According to r2SCAN ΔSCF, a Ga atom (neighbours O at 1.80, 1.86 and 1.98 Å; H at 1.55 Å; nearest metal Zn at 2.77 Å; 1.55 Å from the defect) at an O vacancy holding one H (charge -1; as H on metal; the missing O was bonded to 2 Ga and 1 Zn; nearest metals Ga at 1.6 Å, Zn at 1.6 Å, Ga at 1.9 Å, Zn at 3.6 Å and Ga at 3.8 Å) in amorphous InGaZnO4 (remark: not checked against measurements; a learned potential made the glass; metals trap two of the electrons, and in HSE06 such forms are almost never as stable as charge +1; includes a lasting rearrangement of the glass; without the cell's charged background, about 0.2 eV higher per unit of positive charge) has a core-level Ga 2p binding-energy shift (relative to its element's mean in the defect-free film) of -0.26 eV.